{"compound": "reactant complex of the gas-phase abstraction W((CH3)3CN)2(N(CH3)2)2 + H → W((CH3)3CN)2(CH3NCH2)(N(CH3)2) + H2", "system": "spin doublet", "method": "ωB97M-V//ωB97X-D3(BJ)", "remark": "not checked against measurements", "ΔH(298 K) relative to separated reactants [kJ mol⁻¹]": -42.2}
{"compound": "neutral hydrolysis of the Mo–N bond of MoO2(OH)-NHMoO2OH (a model cluster for the oxidized molybdenum nitride surface) in water", "system": "hydrolysis in pure water, 3 additional explicit water molecules", "method": "ωB97M-V/SMD//B3LYP-D4", "remark": "this method missed its lab check; includes the metal's uptake of water; the metal may hold too few waters; forms with a further bridge, which can be much lower, were left out", "reactant complex (RC) electronic energy relative to infinitely separated reactants [kJ mol⁻¹]": -96.2, "TS electronic energy relative to free reactants (Mo-N bond breaking) [kJ mol⁻¹]": -59.8, "E_el(product complex) − E_el(separated reactants) [kJ mol⁻¹]": -156.7}
{"compound": "SiH3SiHSiH3 adsorbed on Ni-terminated δ-Ni2Si(100) (axes b < a < c) precovered with 5.7 CO per nm²", "system": "1.05 nm² cell", "method": "r2SCAN+rVV10//rev-vdW-DF2", "remark": "the same calculation in rev-vdW-DF2 missed its lab check on clean surfaces; the layer rearranges into a higher form than its reference, and a lower one may exist; an adsorbate has partly split; a bond is so stretched that an adsorbate may be little more than its pieces; an adsorbed state may be short-lived", "adsorption energy relative to that on the clean surface (positive = destabilized) [eV]": 2.48}
{"compound": "gaseous TiCl3(dmp)⁺", "system": "doublet, cation of: trichloro(3-dimethylaminopropyl)titanium", "method": "ωB97X-D3(BJ)", "remark": "the ion is at best metastable", "centre-to-ligand Ti–Cl distance [angstrom]": 2.148, "centre-to-ligand Ti–C distance [angstrom]": 2.758, "Ti–N interatomic distance [angstrom]": 2.116, "narrowest C–Ti–Cl angle [°]": 78, "widest angle at titanium between Ti–C and Ti–Cl bonds [°]": 173, "θ(C–Ti–N) [°]": 76}
{"compound": "monoclinic HfO2(-111) bearing 2.3 terminal OH and 2.3 bridging OH per nm² (hydroxylated)", "system": "reaction O-H* + InCl3 → O-InCl2* + HCl (first ligand exchange), 1.31 nm² supercell", "method": "rev-vdW-DF2//r2SCAN+rVV10", "remark": "r2SCAN+rVV10 missed its lab check on barriers; no saddle was found", "E(TS) − E(adsorbed reactants) [eV]": 1.92}
{"compound": "amorphous In-Ga-Zn oxide (In:Ga:Zn = 2:1:3)", "system": "In atom (bonded to 6 O; 3.63 Å from the defect) at two interstitial H from a split H2 (charge 0; as one H on metal and a hydroxyl; the metals nearest to either H are Zn at 1.7 Å, Zn at 1.8 Å, Zn at 2.2 Å, In at 2.6 Å and In at 2.8 Å)", "method": "LAK on r2SCAN geometries", "remark": "such values missed their lab check, which had only other elements; a learned potential made the glass", "¹¹⁵In quadrupolar coupling constant C_Q [MHz]": 94}
{"compound": "Al7BN8", "space_group": "Cm", "system": "Re-on-B substitution, ordered alloy", "method": "r²SCAN", "remark": "the spin is unsure", "local magnetic moment on the Re atom in charge state +3, within its PAW sphere [μB]": 0.73, "local magnetic moment on the Re atom in charge state +2, within its PAW sphere [μB]": 1.50, "local magnetic moment on the Re atom in charge state +1, within its PAW sphere [μB]": 0.80, "local magnetic moment on the Re atom in charge state -2, within its PAW sphere [μB]": 1.32}
{"compound": "surface reaction N2O(ads) → N2(ads) + O(ads) on Mo(110) precovered with 2.3 ethylcyclopentadienyl groups per nm²", "system": "surface cell area 1.75 nm²", "method": "harmonic transition-state theory on r2SCAN+rVV10//rev-vdW-DF2", "remark": "the same calculation in rev-vdW-DF2 missed its lab check on clean surfaces' barriers", "lg(k_rev/s⁻¹) at 300 °C, site-normalised, unit coverages": -14.7, "log10 of the reactive sticking coefficient at 300 °C, neglecting site blocking by the layer": 0.0}
{"compound": "Al", "space_group": "Fm-3m", "system": "P trapped at a vacancy, vacancies in equilibrium, under 1 bar each of PH3 and H2, if no compound forms", "method": "r²SCAN", "remark": "not checked against measurements", "log₁₀ c_eq (dissolved P atoms per host atom, T = 100 °C)": -5.9, "log₁₀ c_eq (dissolved P atoms per host atom, T = 400 °C)": -2.1}
{"compound": "TiN", "space_group": "Fm-3m", "system": "ordered substitutional alloy with Si occupying 1/8 of the N sites, neutral Ti8N7Si cell of symmetry Fm-3m, in tension along [100], other stresses relaxed", "method": "r²SCAN", "strain perpendicular to both the pulling direction and [010] at 1% axial extension [%]": -0.2, "strain perpendicular to both the pulling direction and [010] at 2.5% axial extension [%]": -0.4, "strain perpendicular to both the pulling direction and [010] at 5% axial extension [%]": -0.8, "strain perpendicular to both the pulling direction and [010] at 7.5% axial extension [%]": -1.2, "strain perpendicular to both the pulling direction and [010] at 10% axial extension [%]": -1.5, "strain perpendicular to both the pulling direction and [010] at 12.5% axial extension [%]": -1.9}
{"compound": "N on Si's site with added H near the interface of nitrided SiO2 on Si(001)", "system": "2.6 Å into the Si from interface 1", "method": "HSE", "remark": "one site in one model; includes a wider rearrangement of the stack; its rebonding leaves an atom further out short of a bond; the passivant doesn't stay bonded at the defect; not checked against measurements", "energy released on binding a free H atom, with the defect in charge state +1 both before and after [eV]": 4.03, "binding energy E_b with respect to a free H atom (E_F at the Si VBM, E_b > 0 if bound) [eV]": 4.03}
{"compound": "an O vacancy near the interface of HfO2/SiO2 on Si(001) (model 2)", "system": "1.1 Å into the amorphous HfO2 from interface 3, the second interface of SiO2 with HfO2, at a site bonded to 2 Hf + 1 Si", "method": "HSE", "remark": "one site in one model", "net magnetic moment (spin only) in charge state 0 [μB]": 0.00, "shortest Si-Hf internuclear distance across the vacancy with the defect in charge state 0 [angstrom]": 2.85}
{"compound": "clean Ir(111)", "system": "band of the antisymmetric deformation of CH3 bonded to C (2 modes per cell) at the reacting site before the step Et* + H* → C2H6 (earlier: C2H6 dissociates at a bond to H), cell area 1.0 nm²", "method": "GGA-PBEsol", "remark": "not checked against measurements", "surface-normal component of the infrared intensity per cell [km/mol]": 1.6}
{"compound": "α-quartz SiO2(10-10) with 7.6 vicinal silanols per nm², after adsorbing 6.1 HCl per nm²", "system": "1.31 nm² surface cell", "method": "r2SCAN+rVV10", "remark": "from a provisional projection", "mean ICOHP per H-Cl bond, added H with 1 Cl neighbors [eV]": -7.44, "mean ICOBI per H–Cl bond, added H with 1 Cl neighbors": 0.82}
{"compound": "wurtzite-structure GaN containing 8.33 at.% zinc and 8.33 at.% hafnium relative to total cations", "system": "(0001) film under 0% biaxial strain, one quasirandom Ga40Zn4Hf4N48 supercell, lowest of the unconstrained polarization-reversal paths found, 48 f.u. reversed", "method": "HSE06 on r2SCAN+rVV10 geometries", "remark": "not checked against measurements", "polarization reversal barrier [meV per formula unit]": 95.6}
{"compound": "amorphous gallium-zinc oxide (5:1 Ga:Zn)", "system": "O atom (bonded to 2 Ga and 1 Zn at 1.82 to 1.98 Å), quenched sample no. 8, free of defects", "method": "r²SCAN", "remark": "such values missed their lab check; a learned potential made the glass", "¹⁷O quadrupolar coupling constant C_Q [MHz]": 4.68, "asymmetry parameter η of the electric field gradient tensor": 0.24}